- monoclinic AuGaSeTe (Cc): HISS average electron effective mass 0.08 mₑ
- rhombohedral vanadium zinc carbide (V₂Zn₂C) (R-3m): HSE06 (remark: without LO-TO splitting) top zone-centre optical mode 729 cm⁻¹
- tetragonal HfZrSi₂O₈ (I-4), +2.4% (001) biaxial strain: r²SCAN volume 10.0 Å³/atom
- monoclinic barium beryllium tin oxide (BaBeSnO₄) (Cm): PBEsol lowest optical phonon frequency at Γ (imaginary shown as negative) -64.61 cm⁻¹
- tetragonal intermetallic BaAlAu₂Ga (I-4m2): PBEsol average DOS within approximately ±0.2 eV of the Fermi level 0.584 states/eV per atom, Voigt–Reuss–Hill shear modulus 21.55 GPa, aggregate Young's modulus Y (VRH) 58.67 GPa, stiffness matrix element C11 117.3 GPa, stiffness matrix element C12 38.87 GPa, stiffness matrix element C13 58.96 GPa
- monoclinic SbScSe₂Te (Cm): LDA calculated VBM–CBM gap 0.52 eV
- tetragonal cesium rubidium lithium selenide (CsRbLi₂Se₂) (P4mm): PET-OMat-S (machine-learned potential) stiffness matrix element C44 10.12 GPa, ν_VRH 0.236, polycrystalline longitudinal sound velocity 2.979 km/s, polycrystalline transverse sound velocity 1.751 km/s, elastic Debye temperature θD 188.5 K
- orthorhombic lithium magnesium indium oxide (LiMgInO₃) (Imm2): ωB97X calculated minimum direct band gap 9.541 eV
- L11 PtCu (R-3m): HSE06 volume 13.7 Å³/atom
- tetragonal Li₂CaOTe (P4/mmm): MS-PBEl volume 18.0 Å³/atom
- tetragonal Sr₄SbTe₂Cl (I4/mmm), -2.4% (100) biaxial strain: r²SCAN (remark: doubtful) ⟨ε∞⟩ 5.741, zero-frequency electronic refractive index (directional average) 2.396
- monoclinic hafnium zirconium sulfide (Hf₂ZrS₆) (Cm): vdW-DF2 (remark: doubtful: it includes the strain energy of another functional's geometry) formation enthalpy -1.80 eV per atom